Computed values

Q: What does optB88-vdW//rev-vdW-DF2 give for the reaction MoO2Br2(g) + 3 SiH4(g) → Mo(s) + SiBr2(g) + 2 SiH3OH(g) + 2 H2(g) (remark: this method missed its lab check, putting depositions too far uphill)?
A: The reaction energy from total electronic energies is -0.67 eV, the free energy change of the reaction at 200 °C, 1 bar of each gas is -1.28 eV, the free energy change of the reaction at 300 °C, 1 bar of each gas is -1.44 eV and the free energy change of the reaction at 400 °C, 1 bar of each gas is -1.60 eV.

Q: What does scalar-relativistic PBE0 give for an isolated neutral B–Cu atom pair (state: lowest found, energy reference: free atoms) (remark: not checked against measurements)?
A: The pair interaction energy at an interatomic distance of 0.35 Å is 816.5 eV, the pair interaction energy at an interatomic distance of 0.4 Å is 586.6 eV, the pair interaction energy at an interatomic distance of 0.45 Å is 429.0 eV, the pair interaction energy at an interatomic distance of 0.5 Å is 315.0 eV, the pair interaction energy at an interatomic distance of 0.6 Å is 169.7 eV and the pair interaction energy at an interatomic distance of 0.7 Å is 92.85 eV.

Q: What does HSE06 give for a vacancy of As next to a vacancy of Ga in CuAu-I ordered InGaAs2 in P-4m2 (an ordered alloy, in its lowest form at each charge) (remark: not checked against measurements)?
A: The formation energy change ΔE_form of the defect in charge state 0 for a -1.5% hydrostatic change in cell volume is 5 meV, the formation energy change ΔE_form of the defect in charge state 0 for a +1.5% hydrostatic change in cell volume is -26 meV, the strain-induced shift in formation energy under -2% in-plane biaxial strain on (001), charge state q = 0 is -5 meV, the strain-induced shift in formation energy under +2% in-plane biaxial strain on (001), charge state q = 0 is -134 meV, the formation enthalpy change of the defect in charge state 0 with uniaxial loading along the tetragonal-cell [100] direction to -1% strain, preferred orientation is -10 meV and the formation enthalpy change of the defect in charge state 0 with uniaxial loading along the tetragonal-cell [100] direction to +1% strain, preferred orientation is -40 meV.

Task: estimate the harmonic transition-state theory on optB88-vdW//rev-vdW-DF2 result for the reaction CH3CH* → CH3C* + H* on Co(0001) (remark: the same calculation in rev-vdW-DF2 missed its lab check on barriers).
Answer: log10(kf/s⁻¹) at 200 °C 12.6, log10(kf/s⁻¹) at 300 °C 12.7, log10(kf/s⁻¹) at 400 °C 12.8 and log10(k_rev/s⁻¹) at 300 °C, per site at unit coverages 6.8

Task: estimate the ωB97M-V//ωB97X-D3(BJ) result for gaseous SeH(CF3) (name: hydrido(trifluoromethyl)selenium).
Answer: ΔE_relax (cation, neutral geometry → cation geometry) -0.22 eV

Q: What does ωB97M-V/SMD//B3LYP-D4 with no outer waters give for aqueous [Al(C5H7O2)(OH)(H2O)3]⁺ (octahedral, singlet, ligand bound by 2 carbonyl O; ligand, in any protonation state: acetylacetonate)?
A: The E(HOMO) is -9.201 eV, the orbital energy of the possibly diffuse LUMO is 0.435 eV, the solvation free energy (continuum model) is -293.2 kJ/mol and the magnitude of the dipole moment with the center of mass as origin is 7.44 D.

Task: estimate the HSE06 on r2SCAN geometries result for a Zn atom (bonded to 5 O; 3.73 Å from the defect) at an O vacancy holding one H (charge -1; as H on metal; the missing O was bonded to 1 In, 2 Ga and 1 Zn; nearest metals Ga at 1.3 Å, In at 1.7 Å, Zn at 2.7 Å, Ga at 3.1 Å and Zn at 3.3 Å) in amorphous 2:1:3 indium-gallium-zinc oxide (remark: such values missed their lab check; a learned potential made the glass; metals trap two of the electrons, and in HSE06 such forms are almost never as stable as charge +1).
Answer: C_Q (e²qQ/h) of ⁶⁷Zn 15.1 MHz

Q: What does PBEsol ΔSCF on r2SCAN+rVV10 geometries give for a surface Zn atom (bonded to 3 O, and to Cl of the adsorbate; 1.6 Å below the adsorbate-free surface's top heavy atom) beside intact adsorbed TiCl4 on bare a-InGaZnO₄ (0.86 nm⁻² coverage) (remark: its lab check passed, but had no case like this; one small patch, and a learned potential made the glass; its calibration, in a metal, may not carry over)?
A: The Zn 2p3/2 core-level binding energy (CLBE, from the surface's pre-adsorption vacuum level, aligned to one measured peak) is 1027.48 eV.

Task: estimate the r2SCAN+rVV10 result for orthorhombic antipolar Hf₀.₅Zr₀.₅O₂ (space group No. 61, Pbca) containing gadolinium on 6.25% of its cation sites and charge-balancing oxygen vacancies on 1.56% of its O sites (+3% biaxial strain relative to the polar phase's (001) plane, lowest-energy orientation for this phase, one Hf₁₅Zr₁₅Gd₂O₆₃ SQS cell).
Answer: Bader charge of Gd (average) 2.20 e, Bader charge of Hf (average) 2.73 e, Bader charge of Zr (average) 2.68 e and Bader charge of O (average) -1.36 e

Task: estimate the CCSD(T)//ωB97X-D3(BJ) result for the gas-phase protolysis MoO2Br2 + HCOOH → MoO2(HCOO)Br + HBr (remark: the same calculation in ωB97M-V missed its lab check on activation energies; its basis overbinds saddles with such heavy atoms, so the barrier is probably too low).
Answer: activation enthalpy at 298 K relative to the separated reactants on the singlet surface 35.0 kJ/mol

Q: What does PBEsol on rescaled r2SCAN geometries give for one Cl atom captured by the Cu monovacancy in CuAl₂ in I4/mcm (remark: not checked against measurements)?
A: The base-10 logarithm of the number of vacancies per host atom needed to bind half of the chlorine atoms at 100 °C is -10.1, the base-10 logarithm of the number of vacancies per host atom needed to bind half of the chlorine atoms at 400 °C is -6.3 and the base-10 logarithm of the number of vacancies per host atom needed to bind half of the chlorine atoms at 800 °C is -4.6.

Q: What does r²SCAN give for GaAs (F-43m) with Mg on 6.25% of the Ga sites (1.4×10²¹ cm⁻³) (periodic array of neutral dopants, at the undoped r2SCAN lattice, site symmetry -43m) (remark: not checked against measurements)?
A: The average bond length around Mg is 2.537 Å, the displacement of the Mg atom from its ideal lattice site is 0.00 Å and the average nearest-neighbor distance of the replaced atom in the undoped crystal is 2.454 Å.

Q: What does r2SCAN+rVV10 give for Ni adatom on a free-standing 1H-WSe₂ monolayer with two neighbouring V_Se2 column vacancies, top and bottom Se missing in each (remark: not checked against measurements; a trap on the path costs more to leave; assumes that the spin changes freely; leaving the opening costs more)?
A: The through-sheet diffusion barrier from where the atom lands is 0.87 eV.

Task: estimate the r2SCAN+rVV10//rev-vdW-DF2 result for the reaction Rh(cyclo[CH2CH2CHCHCH2CHCHCH])(Cp)* → Rh(Cp)* + cyclo[CH2CH2CHCHCH2CHCHCH]* on Rh(211) (remark: this method puts whole depositions too far uphill; the slab's lower magnetic state isn't used).
Answer: reaction energy with each species adsorbed separately -0.78 eV

Q: What does HSE06 give for a tantalum interstitial defect (Taᵢ) in α-Si₃N₄ in P31c (remark: a lower state may be missing; this method missed its lab check on levels)?
A: The zero-phonon line for electron capture in charge state +2 is 3.40 eV, the structural relaxation energy after a defect of charge +2 captures an electron is 0.56 eV, the ⟨ħω⟩ (e⁻ capture, initial q = +2) is 84 meV, the Huang–Rhys factor (lower bound) for electron capture in the +2 charge state is 6.7, the classical ΔEb for nonradiative electron capture at charge +2 is 3.57 eV and the emission maximum assuming radiative electron capture by a center of charge +2 is 2.84 eV.

Task: estimate the r²SCAN result for interstitial Ga in amorphous Ta₃₆Si₁₄N₅₀ (seeded in the largest open-volume sites and relaxed, site-averaged) (remark: this method missed its lab check; a learned potential made the glass; the glass settled further at some sites; single hops understate the barrier to diffusion).
Answer: smallest single-jump activation barrier 1.55 eV and formation energy of the saddle-point configuration of the lowest-barrier hop, with μ_Ga = E(bulk Ga) 2.48 eV

Task: estimate the ωB97M-V//ωB97X-D3(BJ) result for the gas-phase protolysis Ir(MeCp)(cod) + HI → Ir(cod)I + MeCpH (MeCpH: 1-methylcyclopentadiene, cod: 1,5-cyclooctadiene) (remark: this method missed its lab check on activation energies; the saddle lies below the separated products).
Answer: activation enthalpy at 298 K relative to the separated reactants on the singlet surface 64.3 kJ/mol

Task: estimate the rev-vdW-DF2//r2SCAN+rVV10 result for the reaction [C2H3O2]* + Mo(NtBu)2(NMe2)2 → NMe2* + [C2H3O2]Mo(NtBu)2(NMe2)* (Mo(NtBu)2(NMe2)2 = bis(tert-butylimido)bis(dimethylamido)molybdenum) at a full inhibitor layer of acetic acid (bound by AcOH → C2H3O2* + ½ H2; 5.6 per nm²) on bare TiN(100) surface (lateral cell area: 1.78 nm²) (remark: not checked against measurements; from a constrained structure, not a true saddle; its electronic state is in doubt).
Answer: activation barrier from the adsorbed state 4.21 eV

Q: What does HSE06 give for the tetragonal polymorph of ZrO₂ (P42/nmc) with 9.38% of its cation sites taken by Al and 9.38% by V (0 GPa, Zr₂₆Al₃V₃O₆₄ quasirandom supercell, single configuration) (remark: not checked against measurements; the tetragonal cell is distorted, and is tetragonal only on average)?
A: The shortest axis of the pseudocubic unit cell is 5.017 Å, the intermediate pseudocubic lattice constant is 5.025 Å and the largest pseudocubic lattice parameter is 5.301 Å.

Task: estimate the r2SCAN ΔSCF on r2SCAN+rVV10 geometries result for a C atom (bonded to 3 H and C; C-C 1.53 Å; one of 2 alike) of intact adsorbed AlEt3 on clean Si-Co-Si trilayer-terminated CoSi₂(111) (0.91 nm⁻² coverage) (remark: its lab check passed, but had no case like this; at best metastable, as a reacted form is lower).
Answer: C 1s XPS peak position on a Fermi-referenced binding-energy scale calibrated with one measured line 283.87 eV

Task: estimate the RPBE result for a Si dangling bond (backed by three Si, a centre of the Pb family) near the interface of Si4O5N2 on Si(001) (0.9 Å into the Si from interface 1, total charge 0, reaction: Si-H + HF → Si-F + H2) (remark: one path at one site in one model; the reactants have a lower arrangement; not checked against measurements).
Answer: forward reaction barrier 1.08 eV and energy of the final state relative to the initial state -0.71 eV

Q: What does ωB97M-V//ωB97X-D3(BJ) give for gaseous MoCp2Br2⁻ (doublet, in loosely held pieces, anion of: dibromobis(cyclopentadienyl)molybdenum)?
A: The electronic energy of the S = 3/2 state relative to the S = 1/2 state is 0.56 eV.

Q: What does scalar-relativistic r2SCAN give for an isolated neutral As–Sn atom pair (different orbitals for different spins, lowest state found)?
A: The expectation value of S² at a separation of 1.3 Å is 0.76, the expectation value of S² at a separation of 1.4 Å is 0.76, the expectation value of S² at a separation of 1.5 Å is 0.76, the expectation value of S² at a separation of 1.6 Å is 0.76, the expectation value of S² at a separation of 1.8 Å is 0.76 and the expectation value of S² at a separation of 2 Å is 0.76.

Task: estimate the GGA-PBEsol result for polar orthorhombic (Pca21) HfO₂ with Ba on 3.12% of the cation sites and compensating vacancies on 1.56% of the O sites (0% biaxial strain relative to the polar phase's (001) plane, lowest-energy orientation for this phase, one Hf₃₁BaO₆₃ SQS cell) (remark: not checked against measurements).
Answer: shortest axis of the pseudocubic unit cell 5.020 Å, intermediate pseudocubic lattice constant 5.069 Å and largest pseudocubic lattice parameter 5.249 Å

Q: What does ωB97X-D3(BJ) give for gaseous GeMe3(dmae)⁺ (doublet, cation of: (2-dimethylaminoethoxy)trimethylgermane)?
A: The ZPVE is 6.929 eV.

Q: What does HSE06 give for cation–anion codoped Pca2₁ Hf₀.₅Zr₀.₅O₂ (V on 6.25% of cation sites, N on 3.12% of anion sites) (σ = 0, Hf₁₅Zr₁₅V₂O₆₂N₂ SQS (one configuration), monodomain, direction 1 = longest axis, direction 3 = +P defined from the fluorite structure) (remark: not checked against measurements; functionals disagree widely)?
A: The piezoelectric tensor component d33 is -1.5 pm/V and the substrate-clamped piezoelectric response d33,f along c is -3.82 pm/V.

Q: What does PBE0-D3(BJ)//ωB97X-D3(BJ) give for the gas-phase dissociative ionization e⁻ + Si(vinyl)3 → Si(vinyl)2⁺ + C2H3 + 2 e⁻ (remark: not checked against measurements)?
A: The minimum energy thermochemically required for the reaction at 0 K is 10.62 eV.

Task: estimate the LAK on r2SCAN geometries result for an O atom (neighbours Zn at 1.94 Å (which has 4 O), In at 2.16 Å (7 O), In at 2.20 Å (6 O), In at 2.20 Å (7 O); 3.12 Å from the defect) at an O vacancy holding one H (charge +1; as H on metal; the missing O was bonded to 2 In, 1 Ga and 1 Zn; nearest metals Zn at 1.8 Å, In at 2.0 Å, In at 2.1 Å, Ga at 2.8 Å and Ga at 3.5 Å) in amorphous 3:1:2 indium-gallium-zinc oxide (remark: such values missed their lab check; a learned potential made the glass).
Answer: oxygen-17 quadrupolar coupling C_Q 1.16 MHz and electric field gradient asymmetry parameter 0.54

Q: What does r2SCAN on r2SCAN+rVV10 geometries give for the reaction Si-N + NH3 → Si-NH2 + H-N of one molecule with one Si-N bond in amorphous SiCN:H dielectric whose H atomic fraction is 21% (represented by Si₄₆N₃₂C₂₆H₂₈) (lowest value found among bonds of this type) (remark: barely checked against measurements; the glass is a bond-switching model; this glass's gap and easiest reactions may be those of defects; probably about 0.2 eV too low, to judge by coupled cluster on molecules; the molecule may have easier ways to react)?
A: The relative TS energy ΔETS (w.r.t. the gas-phase reactant and guest-free glass) is 0.21 eV.

Q: What does RPBE//rev-vdW-DF2 give for the reaction SiHOH* → SiOH* + H* on W(110)?
A: The Ea from the adsorbed reactant is 0.04 eV.

Task: estimate the ωB97X-D3(BJ) result for the reactant complex of the gas-phase reaction WCl5 + Si(OH)(CH3)(OSiH3)2 → W(OSi(CH3)(OSiH3)2)Cl4 + HCl (doublet; second reactant: a molecular model of a silanol beside a methyl; surface modeled: a low-k organosilicate).
Answer: entropy difference ΔS vs. free reactants (298 K, 1 bar) -193.7 J/(mol K), Hirshfeld fragment charge (first reactant) -0.15 e and total spin population on the atoms of the first reactant 0.98

Task: estimate the CCSD(T)//ωB97X-D3(BJ) result for the gas-phase electron-impact dissociative ionization e + LaCl₂ → LaCl⁺ + Cl + 2e (remark: not checked against measurements).
Answer: minimum energy thermochemically required for the reaction at 0 K 10.86 eV